Within transition-state theory on RPBE with r2SCAN+rVV10's prefactor, one Rh atom adsorbed on O-covered TiN(111) (1 ML O at the positions of the next N plane) (remark: the same calculation in r2SCAN+rVV10 missed its lab check on barriers; an idealized termination; only a scale, as the barrier is under 3 kT) is found to have a rate constant k_hop(400 °C) per path, easiest direction of 2.3e+11 s⁻¹.

a single Mo adatom on one layer of pseudomorphic Zn on Cu(111) was studied in transition-state theory on r2SCAN+rVV10 (remark: not checked against measurements; functionals disagree on its spin; the added element's arrangement is assumed; only a scale, as the barrier is under 3 kT), where its rate constant k_hop(100 °C) per path, easiest direction equals 1.8e+11 s⁻¹, its rate constant k_hop(250 °C) per path, easiest direction equals 3.7e+11 s⁻¹ and its rate constant k_hop(400 °C) per path, easiest direction equals 5.4e+11 s⁻¹.

Within transition-state theory on PBEsol, an Au adatom on Pd(111) (remark: the same calculation in r2SCAN+rVV10 missed its lab check on barriers; only a scale, as the barrier is under 3 kT) is found to have a rate constant k_hop(400 °C) per path, easiest direction of 1.2e+11 s⁻¹.

Within transition-state theory on r2SCAN+rVV10 with RPBE's prefactor, a single Mo adatom on fcc Co(100) (remark: this method missed its lab check on barriers) is found to have a rate constant k_hop(25 °C) per path, easiest direction of 3.4e+06 s⁻¹, a rate constant k_hop(100 °C) per path, easiest direction of 5e+07 s⁻¹, a rate constant k_hop(250 °C) per path, easiest direction of 1.1e+09 s⁻¹ and a rate constant k_hop(400 °C) per path, easiest direction of 5.7e+09 s⁻¹.